Calculated properties

1. Co5Rh3Ru4 (P3m1, No. 156), Pd at the Ru position (Pd(Ru)) (site 1 of 4), 25% Pd: DFT-HSE06 N(E) within ~0.4 eV of E_F 0.566 states/eV per atom, degree of spin polarisation around E_F -12.40 %, net spin magnetisation per cell 16.31 μ_B, max. atomic spin moment m_s 2.382 μ_B
2. Hf4N3 (R3m, No. 160), H at the N position (H(N)) (site 2 of 3), 8.33% H: DFT-PBEsol N(E) within ~0.4 eV of E_F 0.356 states/eV per atom
3. Ti7TaC4 (R3m): vdW-DF3-opt2 N(E) within ~0.4 eV of E_F 0.592 states/eV per atom
4. GaIr2Ca2Si (P4mm, No. 99), Y at the Ca position (Y(Ca)) (8-fold site), 1 in 8: HISS N(E) within ~0.4 eV of E_F 0.334 states/eV per atom
5. Cr3V (P4/mmm, No. 123), neutral vanadium vacancy (Vac(V)), 32-atom cell: AM05 N(E) within ~0.4 eV of E_F 0.825 states/eV per atom
6. MgAg4Al2 (R-3m), Sn substituting for Mg, 1 in 4: DFT-PBEsol N(E) within ~0.4 eV of E_F 0.316 states/eV per atom
7. Ge2SiC (Pm, No. 6): DFT-PBEsol N(E) within ~0.4 eV of E_F 0.109 states/eV per atom
8. InPd3Sr2Ge4 (C222, No. 21), Al at the Ge position (Al(Ge)) (site 2 of 3), 1 in 12: DFT (LDA) N(E) within ~0.4 eV of E_F 0.429 states/eV per atom
9. W7V2 (P-3m1, No. 164): DFT-r2SCAN N(E) within ~0.4 eV of E_F 0.411 states/eV per atom
10. CuAl2-type NiTa2, Li at the Ni position (Li(Ni)), 1 in 8: DFT (LDA) N(E) within ~0.4 eV of E_F 0.990 states/eV per atom
11. Mg2La3Pt2AuIn (Amm2), neutral La interstitial, 36-atom cell: DFT-r2SCAN N(E) within ~0.4 eV of E_F 0.614 states/eV per atom
12. cubic spinel V2MgO4, Hf at the Mg position (Hf(Mg)), 1 in 4: MS-B86bl (remark: not the ground state) N(E) within ~0.4 eV of E_F 0.252 states/eV per atom, degree of spin polarisation around E_F 99.37 %, net spin magnetisation per cell 18 μ_B, max. atomic spin moment m_s 2.163 μ_B
13. In2Nb3Hf (P1, No. 1): DFT-PBEsol (remark: doubtful: it relaxed to a cell whose proportions differ from the given one's by over 8%) N(E) within ~0.4 eV of E_F 0.772 states/eV per atom, VRH shear modulus G 45.86 GPa, isotropic Young's modulus in the Voigt–Reuss–Hill (VRH) scheme 124.2 GPa, max. Γ phonon freq. (computed cell) 223.5 1/cm, enthalpy of mixing ΔH_mix from the Cmcm end members Nb2In and Hf2In 20.41 meV per atom, VRH Poisson's ratio 0.354
14. Al2CuNb (P4/mmm, No. 123), Zn at the Cu position (Zn(Cu)), 1 in 8: DFT-PBEsol N(E) within ~0.4 eV of E_F 0.274 states/eV per atom
15. ScY4S5 (I4/mmm, No. 139): HISS N(E) within ~0.4 eV of E_F 0.406 states/eV per atom
16. NbScSi (P4/nmm, No. 129): DFT-HSE06 N(E) within ~0.4 eV of E_F 0.632 states/eV per atom
17. ordered Hf3Te0.75S0.25 (P1, No. 1): DFT-PBEsol N(E) within ~0.4 eV of E_F 0.693 states/eV per atom, enthalpy of mixing ΔH_mix from the I-4 end members Hf3Te and Hf3S 20.22 meV per atom
18. Ti2NAs (P63/mmc): DFT-PBEsol N(E) within ~0.4 eV of E_F 0.395 states/eV per atom
19. Zn2AgSc (Fm-3m, No. 225), La at the Sc position (La(Sc)), 1 in 8: DFT-PBEsol N(E) within ~0.4 eV of E_F 0.399 states/eV per atom
20. Zn5Cu4Ba2 (C2/m, No. 12), Pt at the Cu position (Pt(Cu)) (next to 2 Cu and 4 Zn), 25% Pt: DFT-HSE06 N(E) within ~0.4 eV of E_F 0.368 states/eV per atom
21. Mo3W2Ta (P4/mmm, No. 123), Sn at the Ta position (Sn(Ta)), 1 in 4: LDA (VWN) N(E) within ~0.4 eV of E_F 0.565 states/eV per atom
22. AlCu2Ag (P4mm, No. 99), neutral Ag vacancy (V(Ag)), 32-atom cell: DFT-PBEsol N(E) within ~0.4 eV of E_F 0.286 states/eV per atom
23. La8As5P (I-4), Zr substituting for La (9-fold site), 1 in 16: DFT-HSE06 N(E) within ~0.4 eV of E_F 0.681 states/eV per atom
24. AlGaMn (Amm2, No. 38), Zn at the Al position (Zn(Al)) (site 1 of 2), 1 in 12: HSEsol N(E) within ~0.4 eV of E_F 0.305 states/eV per atom, degree of spin polarisation around E_F -15.30 %, net spin magnetisation per cell 31.98 μ_B, max. atomic spin moment m_s 3.179 μ_B